We ran r2SCAN+rVV10 on rhombohedral Y<sub>8</sub>AsP<sub>3</sub>Te<sub>4</sub> [R-3m] and found that its yttrium 4d occupation number per atom is 2.1, its arsenic 4s occupation number per atom is 1.5, its mean energy of the filled arsenic 4s states measured from the Fermi level is -11.38 eV, its arsenic 4p occupation number per atom is 3.9, its mean energy of the filled arsenic 4p states measured from the Fermi level is -3.25 eV and its phosphorus 3p occupation number per atom is 4.0. When orthorhombic Al<sub>2</sub>La<sub>3</sub>Ge<sub>2</sub> [Immm] is calculated with DFT-r2SCAN, the lanthanum 5d occupation number per atom is 2.2, the mean energy of the filled lanthanum 5d states measured from the Fermi level is -1.63 eV, the lanthanum 4f occupation number per atom is 0.1, the mean energy of the filled lanthanum 4f states measured from the Fermi level is -1.52 eV, the aluminum 3p occupation number per atom is 2.1 and the mean energy of the filled aluminum 3p states measured from the Fermi level is -2.64 eV. We ran r2SCAN+U+rVV10 on MnH₂P₃O₁₀·2H₂O [P2/c] and found that its manganese 3d occupation number per atom is 4.8, its DOS-weighted average of E − E<sub>VBM</sub> over occupied Mn 3d states is -3.59 eV, its hydrogen 1s occupation number per atom is 0.4, its DOS-weighted average of E − E<sub>VBM</sub> over occupied H 1s states is -7.54 eV, its phosphorus 3p occupation number per atom is 1.1 and its DOS-weighted average of E − E<sub>VBM</sub> over occupied P 3p states is -6.52 eV. When triclinic (NH<sub>4</sub>)<sub>4</sub>(H<sub>6</sub>TeO<sub>6</sub>)<sub>2</sub>(P<sub>4</sub>O<sub>12</sub>)·2H<sub>2</sub>O [P-1] is calculated with r2SCAN+rVV10, the tellurium 5s occupation number per atom is 0.7, the DOS-weighted average of E − E<sub>VBM</sub> over occupied Te 5s states is -9.86 eV, the tellurium 5p occupation number per atom is 1.4, the DOS-weighted average of E − E<sub>VBM</sub> over occupied Te 5p states is -5.48 eV, the oxygen 2p occupation number per atom is 5.0 and the DOS-weighted average of E − E<sub>VBM</sub> over occupied O 2p states is -2.40 eV. When orthorhombic Rh<sub>2</sub>PdCuO<sub>6</sub> [Cmmm] is calculated with r2SCAN+U, the oxygen 2p occupation number per atom is 4.9 and the mean energy of the filled oxygen 2p states measured from the Fermi level is -4.33 eV. We ran DFT-r2SCAN on Mg3BN3 [P63/m] and found that its boron 2p occupation number per atom is 1.3, its DOS-weighted average of E − E<sub>VBM</sub> over occupied B 2p states is -4.21 eV, its nitrogen 2p occupation number per atom is 4.7 and its DOS-weighted average of E − E<sub>VBM</sub> over occupied N 2p states is -2.35 eV. We ran r2SCAN+rVV10 on trigonal PaHgPbBr<sub>6</sub> [P-31c] and found that its protactinium 5f occupation number per atom is 1.8, its DOS-weighted average of E − E<sub>VBM</sub> over occupied Pa 5f states is -1.24 eV, its bromine 4p occupation number per atom is 5.3 and its DOS-weighted average of E − E<sub>VBM</sub> over occupied Br 4p states is -3.47 eV. We ran DFT-r2SCAN on tetragonal AuPdCaGe<sub>2</sub> [I-4m2] and found that its palladium 4d occupation number per atom is 9.4, its mean energy of the filled palladium 4d states measured from the Fermi level is -3.25 eV, its gold 5d occupation number per atom is 9.6, its mean energy of the filled gold 5d states measured from the Fermi level is -5.34 eV, its germanium 4s occupation number per atom is 1.5 and its mean energy of the filled germanium 4s states measured from the Fermi level is -9.02 eV. We ran DFT-r2SCAN on anti-B-sesquioxide-type trimagnesium dinitride and found that its nitrogen 2p occupation number per atom is 5.0 and its DOS-weighted average of E − E<sub>VBM</sub> over occupied N 2p states is -1.77 eV. We ran DFT-r2SCAN on orthorhombic AlPd<sub>4</sub>Sb [Pnma] and found that its antimony 5p occupation number per atom is 3.2 and its mean energy of the filled antimony 5p states measured from the Fermi level is -4.38 eV. We ran r2SCAN+rVV10 on triclinic C<sub>16</sub>H<sub>14</sub>O<sub>2</sub>S [P-1] and found that its sulfur 3p occupation number per atom is 3.8 and its DOS-weighted average of E − E<sub>VBM</sub> over occupied S 3p states is -3.10 eV. When In2Se5 [I4/m] is calculated with r2SCAN+rVV10, the indium 5s occupation number per atom is 1.0, the DOS-weighted average of E − E<sub>VBM</sub> over occupied In 5s states is -5.66 eV, the indium 5p occupation number per atom is 1.6, the selenium 4p occupation number per atom is 4.3 and the DOS-weighted average of E − E<sub>VBM</sub> over occupied Se 4p states is -2.34 eV. We ran r2SCAN+rVV10 on Tl2Ag2ThS4 [C2/m] and found that its thallium 6s occupation number per atom is 1.9, its DOS-weighted average of E − E<sub>VBM</sub> over occupied Tl 6s states is -4.31 eV, its thallium 6p occupation number per atom is 0.9, its silver 4d occupation number per atom is 9.8, its DOS-weighted average of E − E<sub>VBM</sub> over occupied Ag 4d states is -3.60 eV and its thorium 6d occupation number per atom is 2.3. We ran r2SCAN+U on CaFeZrNbO7 [C2/c] and found that its oxygen 2p occupation number per atom is 5.0 and its DOS-weighted average of E − E<sub>VBM</sub> over occupied O 2p states is -2.71 eV. When triclinic C<sub>12</sub>H<sub>14</sub>CoN<sub>4</sub>O<sub>5</sub>Se<sub>2</sub> [P-1] is calculated with r2SCAN+rVV10, the nitrogen 2p occupation number per atom is 3.0, the DOS-weighted average of E − E<sub>VBM</sub> over occupied N 2p states is -5.51 eV, the hydrogen 1s occupation number per atom is 0.5, the DOS-weighted average of E − E<sub>VBM</sub> over occupied H 1s states is -7.52 eV, the selenium 4p occupation number per atom is 4.3 and the DOS-weighted average of E − E<sub>VBM</sub> over occupied Se 4p states is -1.72 eV. When MoNiP [P-62m] is calculated with DFT-r2SCAN, the molybdenum 4d occupation number per atom is 5.5, the mean energy of the filled molybdenum 4d states measured from the Fermi level is -3.16 eV, the nickel 3d occupation number per atom is 8.8, the mean energy of the filled nickel 3d states measured from the Fermi level is -2.90 eV, the phosphorus 3p occupation number per atom is 3.6 and the mean energy of the filled phosphorus 3p states measured from the Fermi level is -5.97 eV.